Compound & Symmetry & System & Functional & Remark & Result \\
\hline
reaction HCHO* → CH$_2$* + O* on Ru(0001) precovered with 1.3 DMPD per nm² & - & 1.59 nm² cell, dmpd: 2,4-dimethylpentadienyl & harmonic transition-state theory on RPBE//rev-vdW-DF2 & any barrier to entering the layer is left out & log10 of the unblocked reaction probability per gas-surface encounter at 300 °C (no blocking by the layer) -8.1 \\
CoAl & Pm-3m & interstitial P, another low site, P next to 3 Co and 2 Al, host Co displaced off the lattice sites, 1.03 Å from the nearest ideal Co site & r²SCAN & run without spin, though r2SCAN would give the crystal moments & P Bader charge -1.42 e; P Bader volume 15.5 Å³ \\
In-Ga-O in the amorphous phase (In:Ga at. ratio 2:1) & - & In atom (neighbours O at 2.10, 2.11, 2.17, 2.27 and 2.35 Å; H at 1.89 Å; nearest metal Ga at 3.16 Å; 1.89 Å from the defect) at an O vacancy holding one H (charge +1; as H on metal; the missing O was bonded to 3 In and 1 Ga; nearest metals In at 2.2 Å, In at 2.2 Å, In at 2.2 Å, Ga at 2.3 Å and Ga at 4.0 Å) & r²SCAN ΔSCF & not checked against measurements; a learned potential made the glass; without the cell's charged background, about 0.2 eV higher per unit of positive charge & core-electron binding energy shift ΔCEBE of In 3d from the In mean in the defect-free film 0.03 eV \\
TiAl & P4/mmm & L10 structure, in biaxial tension in (110), equal strains in the plane, free along its normal & r²SCAN & past the first instability in r2SCAN & out-of-plane strain at 18% biaxial strain -7.5 %; out-of-plane strain at 20% biaxial strain -7.9 %; out-of-plane strain at 22% biaxial strain -8.4 %; out-of-plane strain at 24% biaxial strain -8.9 %; out-of-plane strain at 26% biaxial strain -9.6 % \\
gas-phase ligand exchange between TiF$_4$ and Ga(CH$_3$)$_3$ to form Ti(CH$_3$)F$_3$ and Ga(CH$_3$)$_2$F & - & - & ωB97M-V//ωB97X-D3(BJ) & not checked against measurements & molar reaction enthalpy Δ$_r$H at T = 298 K 54.0 kJ mol⁻¹; Δ$_r$G(100 °C, 1 bar) 45.0 kJ mol⁻¹; Δ$_r$G(200 °C, 1 bar) 42.3 kJ mol⁻¹; Δ$_r$G(300 °C, 1 bar) 39.6 kJ mol⁻¹; Δ$_r$G(400 °C, 1 bar) 36.7 kJ mol⁻¹ \\
decomposition of Ni(CO)$_4$* to Ni(CO)$_3$* + CO* on the (110) face of NiAl terminated by both aluminum and nickel and carrying 12.8 Al adatoms per square nanometer & - & A = 0.94 nm² & harmonic transition-state theory on rev-vdW-DF2 & this method missed its lab check on clean surfaces' barriers; the surface itself rearranges; the saddle has no imaginary mode on a rigid slab & 300 °C reverse rate constant per site at unit coverages, log10(k/s⁻¹) 4.7 \\
amorphous In-Ga oxide (In:Ga = 3:1) & - & In atom (bonded to 6 O at 2.09 to 2.40 Å), defect-free, quenched sample 7 & r²SCAN with semicore states & such values missed their lab check, which had only other elements; a learned potential made the glass; the sign means little, as η is near 1 & C_Q(¹¹⁵In) -258 MHz \\
AlN(0001), with OH on three in four of the top Al atoms and H2O on the rest & - & band of the O-H stretch of weakly hydrogen-bonded OH bonded to Al (the lower in wavenumber of 2 such; 6 modes per cell), 1.0 nm² cell & GGA-PBEsol & the slab has an unscreened polarization field & avg. bond length (stretching bonds) 0.980 Å \\
amorphous InGaZnO_x (In/Ga/Zn molar ratio 3/1/1) & - & O atom (bonded to 4 In; 3.22 Å from the defect) at interstitial H (charge -1; as a hydroxyl; nearest metals Zn at 2.5 Å, Ga at 2.7 Å, In at 2.7 Å, Zn at 2.7 Å and In at 2.9 Å) & r²SCAN & such values missed their lab check; a learned potential made the glass; it may ionize in a larger cell; metals trap two of the electrons, and in HSE06 such forms are almost never as stable as charge +1 & NQCC C_Q for ¹⁷O 2.09 MHz; EFG tensor asymmetry 0.56 \\
a free-standing (0001) film of 6 cation layers cut from wurtzite (P63mc) ZnO & - & 2×2 cell, with 4 × (Cl⁻ added on the positive face and H⁺ added on the negative face) per 36 Å² cell & r²SCAN+rVV10 & not checked against measurements & mean bond length of 1-fold cation-coordinated Cl on the polarization-positive face 2.34 Å; mean Bader charge on Cl coordinated by 1 cation(s), positive face of the polarisation -0.31 e; average M–Cl_2c bond length on the positive polar face 2.62 Å; average Bader charge of 2-fold coordinated Cl on the positive polar surface -0.31 e; average M–O_4c bond length on the positive polar face 1.98 Å; average Bader charge of 4-fold coordinated O on the positive polar surface -1.26 e \\
In-Ga-O in the amorphous phase (In:Ga at. ratio 1:2) & - & Ga atom (bonded to 5 O at 1.86 to 2.05 Å), defect-free, melt-quenched sample 5 & LAK on r²SCAN geometries & such values missed their lab check; a learned potential made the glass & ⁷¹Ga quadrupolar coupling constant C_Q -20.0 MHz \\
diamond cubic Si & Fd-3m & Au on Si's site next to Ga on Si's site, net spin 2 μB at charge 0 and 1 μB at charge -1 & HSE & the spin is unsure; such values missed their lab check & emission linewidth at 0 K for electron capture by the 0 charge state 0.10 eV; full width at half maximum of the emission band at 0 K for hole capture at charge -1 0.11 eV \\
substitutional Ni on Ru sites at the RuAl(110)/3C-SiC(111) interface (Si-terminated SiC) & - & Γ = 1/1.64 atoms/nm², 13:20 interface supercell, twisted by 16.1°, SiC lattice strained 0.8% and -1.3% & GGA-PBEsol & not checked against measurements; an idealized interface, with no sites tried inside the SiC & impurity segregation energy at the most favourable site with respect to a substitutional lattice site in bulk RuAl (negative = exothermic) -0.24 eV \\
amorphous InGaZnO_x (In/Ga/Zn molar ratio 1/3/6) & - & Zn atom (bonded to 4 O; 2.34 Å from the defect) at an O vacancy holding one H (charge -1; as H on metal; the missing O was bonded to 1 In, 1 Ga and 2 Zn; nearest metals Zn at 1.9 Å, Zn at 2.0 Å, Ga at 2.0 Å, In at 2.2 Å and Zn at 2.8 Å) & r²SCAN & such values missed their lab check; a learned potential made the glass; it may ionize in a larger cell; metals trap two of the electrons, and in HSE06 such forms are almost never as stable as charge +1 & C_Q (e²qQ/h) of ⁶⁷Zn 31.1 MHz; EFG tensor asymmetry 0.25 \\
clean W(110) surface & - & band of the W-C stretch of CH bonded to two C and W (mixed with the skeletal bend at CH bonded to two C and two W; skeletal bend at CH bonded to two C and W; the lower in wavenumber of 2 such; one mode per cell) at the reacting site after the step aniline → NHPh* + H* (aniline dissociates at a bond to H), simulation cell of 1.1 nm² & r²SCAN+rVV10 & the product may have lower forms & avg. bond length (stretching bonds) 2.222 Å; Cartesian interatomic force constant along the bond 6.5 eV/Å²; portion of the band attributable to the stated motion 26 % \\
gaseous Ni(Me-amd)2 & - & name: bis(N,N'-dimethylacetamidinato)nickel & G0W0@ωB97X-D3(BJ)//ωB97X-D3(BJ) & not checked against measurements & binding energy of occupied level 7, counted from the highest, with levels of like energy grouped 9.4 eV; binding energy of occupied level 8, counted from the highest, with levels of like energy grouped 10.3 eV; binding energy of occupied level 9, counted from the highest, with levels of like energy grouped 10.9 eV; binding energy of occupied level 10, counted from the highest, with levels of like energy grouped 11.2 eV; binding energy of occupied level 11, counted from the highest, with levels of like energy grouped 11.4 eV; binding energy of occupied level 12, counted from the highest, with levels of like energy grouped 11.7 eV \\